Simulation summary

## NaSbTeSe (space group R3m)
r2SCAN+rVV10 results
atomic volume: 28.1 Å³/atom

## Ti3N (space group R-3c, rhombohedral)
DFT-r2SCAN results
atomic volume: 13.8 Å³/atom